DFT (r2SCAN) predicts that Zr4GaC2 in Cmcm has a unit-cell parameter a of 3.424 angstrom, a b of 11.36 angstrom and a cell length c of 11.87 angstrom.
DFT (r2SCAN) gives a S substitutional on Te (S_Te) (site 3 of 3) in Zr₅Te₆ in P3̄m1 (1 of 18 replaced) a near-Fermi-level density of states (DOS, window half-width ≈ 0.4 eV) of 0.548 states/eV per atom.
hybrid DFT (HSE06) gives CaNi₂P₄ (100) in Fddd (d_slab = 6.4 Å) (remark: doubtful: it includes the strain energy of another functional's geometry) a surface energy per unit area of 0.89 J m⁻².
MACE-MPA-0 (machine-learned potential) gives MnFe₂CuTe₄ in P4̄2m (remark: not the ground state; doubtful: it relaxed to a cell whose proportions differ from the given one's by over 8%) a transverse wave speed cT in a polycrystalline solid of 1.583 km s⁻¹ and a Debye temperature ΘD from the average sound velocity of 175.3 K.
TM predicts that Y₃Rh₂Ag in P4/mmm has a near-Fermi-level density of states (DOS, window half-width ≈ 0.2 eV) of 0.627 states/eV per atom.
hybrid DFT (HSE06) gives a slab cut parallel to the (010) plane of Zr₂O (approximately 8 Å thick, with Ti on the outermost Zr sites) a magnetic moment per atom of 0.46 μ_B/atom.
hybrid DFT (HSE06) gives a Ni substitutional on Au (Ni_Au) in BaAuCu in P6̄m2 (1 of 8 replaced) (remark: doubtful: it includes the strain energy of another functional's geometry) an energy of substitution of 1.58 eV.
hybrid DFT (HSE06) predicts that a (010) film of NaGaO2 (about 7 Å thick, with K for the outermost Na) has an electron affinity of 1.95 eV.
DFT (r2SCAN) predicts that a Te substitutional on P (Te_P) (site 2 of 2) in KNaMg₂P₂ in P4mm (1 of 8 replaced) (remark: doubtful: the moment doesn't fit the electron count, so bands are partly filled on this k-mesh) has a net spin magnetisation per cell of 0.852 Bohr magnetons and a max. atomic spin moment ms of 0.062 Bohr magnetons.
DFT (PBEsol) predicts that a neutral Cd vacancy (site 2 of 2) in CaCd3O4 in P4/mmm (32-atom cell, from the pure elements) has an E_f of 4.15 eV.
r²SCAN+D3(BJ)-ATM predicts that the (001) surface of CaZnO2 in Pnma (5.3 Å film) has a surface energy per unit area of 1.22 J m⁻².
DFT (PBEsol) gives a neutral missing Sn atom (v_Sn) in SrPd₂GaSn in P4/nmm (cell size N_atoms = 30) an avg. 1NN radial relaxation around the defect (+ outward, − inward) of -0.529 angstrom and a greatest distance moved by any host atom of 0.961 angstrom.
SG4 gives IrRh₂Ni₂Al₅ (110) in P4/mmm (d_slab = 6.2 Å) an electron work function of 4.79 eV.
DD-RSH-CAM predicts that OsGa₂ in Fddd has a calculated largest gap near EF of 0.908 eV and a calculated gap between the highest occupied and lowest unoccupied levels of 0.908 eV.
r²SCAN+D3(BJ)-ATM+SOC predicts that HfIn₂ in P4/mmm has a near-Fermi-level density of states (DOS, window half-width ≈ 0.4 eV) of 0.659 states/eV per atom.
vdW-DF-cx gives Au substituting for Ti in Ti3AlC in C2/m (1 in 21) a near-Fermi-level density of states (DOS, window half-width ≈ 0.4 eV) of 0.695 states/eV per atom.